DFT results

[GGA-PBEsol] NbMo2CrO6 (R3) (remark: doubtful): calculated energy band gap = 0.00 eV